DFT results

[r2SCAN] KPuSnF₆ in P3, trigonal: magnitude of the spin contribution to the plutonium magnetic moment in the presence of SOC = 4.32 μB
[r2SCAN] RbNp(SO₄)₂ in P2₁/c, monoclinic: magnitude of the spin contribution to the neptunium magnetic moment in the presence of SOC = 3.43 μB, net spin moment with SOC = 3.89 μB per formula unit
[r2SCAN] EuPtH6 in R-3m: magnitude of the spin contribution to the europium magnetic moment in the presence of SOC = 6.73 μB, net spin moment with SOC = 6.98 μB per formula unit
[r²SCAN+rVV10] Rb2PaPu2Se6 in C2/m: magnitude of the spin contribution to the protactinium magnetic moment in the presence of SOC = 0.85 μB, magnitude of the spin contribution to the plutonium magnetic moment in the presence of SOC = 4.65 μB
[r2SCAN] NbV₂Pt₉ in P4/mmm, tetragonal: magnitude of the spin contribution to the vanadium magnetic moment in the presence of SOC = 1.85 μB, net spin moment with SOC = 3.60 μB per formula unit
[r²SCAN+rVV10] Cs₃Y₂PaS₆ in C2/m, monoclinic: magnitude of the spin contribution to the protactinium magnetic moment in the presence of SOC = 0.89 μB
[r2SCAN] Cr2RuPt9 in P4/mmm: magnitude of the spin contribution to the chromium magnetic moment in the presence of SOC = 3.18 μB, magnitude of the spin contribution to the ruthenium magnetic moment in the presence of SOC = 1.71 μB, net spin moment with SOC = 3.51 μB per formula unit
[r²SCAN+rVV10] Cs2OsCl5F in I4mm: magnitude of the spin contribution to the osmium magnetic moment in the presence of SOC = 0.88 μB
[r²SCAN+U] BiMoO₄ in Pnc2, orthorhombic: magnitude of the spin contribution to the molybdenum magnetic moment in the presence of SOC = 0.47 μB
[r2SCAN] Ta₄Rh₂N in Fd3̄m, cubic: magnitude of the spin contribution to the rhodium magnetic moment in the presence of SOC = 0.21 μB, net spin moment with SOC = 1.23 μB per formula unit
[r²SCAN+U] Pb2CdNpO6 in P21/c: magnitude of the spin contribution to the neptunium magnetic moment in the presence of SOC = 0.93 μB
[r²SCAN+rVV10] InPuOTe₂ in P4/nmm, tetragonal: magnitude of the spin contribution to the plutonium magnetic moment in the presence of SOC = 3.97 μB, net spin moment with SOC = 4.44 μB per formula unit
[r2SCAN] CaNpO4 in C2/m: magnitude of the spin contribution to the neptunium magnetic moment in the presence of SOC = 0.87 μB, net spin moment with SOC = 0.93 μB per formula unit
[r²SCAN+U] Cs5NpO5 in C2/m: magnitude of the spin contribution to the neptunium magnetic moment in the presence of SOC = 0.97 μB
[r2SCAN] Hf₁₀MnSb₅ in I422, tetragonal: magnitude of the spin contribution to the manganese magnetic moment in the presence of SOC = 3.36 μB
[r²SCAN+rVV10] LaTiTe₃ in C2/m, monoclinic: magnitude of the spin contribution to the titanium magnetic moment in the presence of SOC = 0.87 μB, net spin moment with SOC = 1.01 μB per formula unit
[r2SCAN] SrNiRhSb2 in P4/nmm: magnitude of the spin contribution to the rhodium magnetic moment in the presence of SOC = 0.35 μB, net spin moment with SOC = 0.43 μB per formula unit
[r2SCAN] BaEu₂PtO₅ in P4̄b2, tetragonal: magnitude of the spin contribution to the europium magnetic moment in the presence of SOC = 6.05 μB, net spin moment with SOC = 12.00 μB per formula unit
[r2SCAN] Fe₂Co₃Ir₂ in C2/m, monoclinic: magnitude of the spin contribution to the iron magnetic moment in the presence of SOC = 2.97 μB, magnitude of the spin contribution to the cobalt magnetic moment in the presence of SOC = 1.98 μB, magnitude of the spin contribution to the iridium magnetic moment in the presence of SOC = 0.33 μB, net spin moment with SOC = 12.00 μB per formula unit
[r²SCAN+rVV10] K₂ScNpS₄ in P2/m, monoclinic: magnitude of the spin contribution to the neptunium magnetic moment in the presence of SOC = 3.40 μB, net spin moment with SOC = 3.87 μB per formula unit
[r²SCAN+U] K₂UI₄Br₂ in C2/m, monoclinic: magnitude of the spin contribution to the uranium magnetic moment in the presence of SOC = 1.88 μB
[r2SCAN] TiTa₂Se₄ in C2/m, monoclinic: magnitude of the spin contribution to the titanium magnetic moment in the presence of SOC = 1.04 μB, net spin moment with SOC = 1.39 μB per formula unit
[r2SCAN] MgHfCu₂ in P4/mmm, tetragonal: magnitude of the spin contribution to the hafnium magnetic moment in the presence of SOC = 0.15 μB, net spin moment with SOC = 0.33 μB per formula unit
[r2SCAN] Ni₄PdPt in F4̄3m, cubic: magnitude of the spin contribution to the nickel magnetic moment in the presence of SOC = 0.74 μB, magnitude of the spin contribution to the platinum magnetic moment in the presence of SOC = 0.24 μB, net spin moment with SOC = 3.07 μB per formula unit
[r²SCAN+rVV10] NaLiPaCl6 in P-31c: magnitude of the spin contribution to the protactinium magnetic moment in the presence of SOC = 0.86 μB, net spin moment with SOC = 0.93 μB per formula unit
[r2SCAN] PbEuZr₂O₆ in Imm2, orthorhombic: magnitude of the spin contribution to the europium magnetic moment in the presence of SOC = 6.65 μB, net spin moment with SOC = 6.97 μB per formula unit
[r²SCAN+U] CrSbO₄ in I4̄m2, tetragonal: magnitude of the spin contribution to the chromium magnetic moment in the presence of SOC = 2.45 μB
[r²SCAN+rVV10] SrGdCuTe2Se in Cmcm: magnitude of the spin contribution to the gadolinium magnetic moment in the presence of SOC = 6.97 μB
[r²SCAN+U] Sr2CuAtO6 in I4/m: magnitude of the spin contribution to the copper magnetic moment in the presence of SOC = 0.61 μB
[r2SCAN] Cm₆WO₁₂ in R3̄, rhombohedral: magnitude of the Cm spin magnetic moment with spin-orbit coupling = 6.11 μB
[r²SCAN+U] Rb₂TlVOF₅ in I4mm, tetragonal: magnitude of the spin contribution to the vanadium magnetic moment in the presence of SOC = 0.75 μB, net spin moment with SOC = 1.00 μB per formula unit
[r2SCAN] AgIrVO₆ in P3̄1c, trigonal: magnitude of the spin contribution to the iridium magnetic moment in the presence of SOC = 0.66 μB, magnitude of the spin contribution to the oxygen magnetic moment in the presence of SOC = 0.10 μB